LaY<sub>2</sub>InO (space group P4/mmm, #123), point defect B<sub>i</sub><sup>0</sup>, supercell of 30 atoms by TM → mean density of states in a window of roughly ±0.4 eV centred on E<sub>F</sub> 0.611 states/eV per atom